Within r²SCAN on r²SCAN+rVV10 geometries, a surface W atom (bonded to H and 10 W; level with the adsorbate-free surface's top heavy atom) beside intact adsorbed SiMe3(NHSiMe3) on clean W(110) (coverage 0.88 per nm²) (remark: at best metastable, as a reacted form is lower) is found to have a Bader charge of W (ground state) of 0.01 e and a Bader charge of W (with the core hole, counting its charge) of -0.57 e.
Within rev-vdW-DF2 on r²SCAN+rVV10 geometries, one Pt atom on free-standing graphene with a divacancy whose 4 rim atoms each carry one H (remark: not checked against measurements; the highest hop lies on one face, not in the crossing; a lower state that displaces an atom of the sheet isn't counted) is found to have a barrier to pass through the sheet from its deepest site of 1.24 eV.
Within ωB97X-D3(BJ), gaseous WHCl (name: chlorohydridotungsten) is found to have a harmonic wavenumber (mode 1 of 3 in ascending order) of 390 cm-1, a harmonic wavenumber (mode 2 of 3 in ascending order) of 450 cm-1 and a harmonic wavenumber (mode 3 of 3 in ascending order) of 1956 cm-1.
Within RPA@PBEsol//r²SCAN+rVV10, EtSH adsorbed on β-Si3N4(0001) with 6.0 F and 6.0 NH per nm² (coverage 0.67 per nm², intact) (remark: not checked against measurements) is found to have an adsorption energy (negative if bound) of -0.33 eV.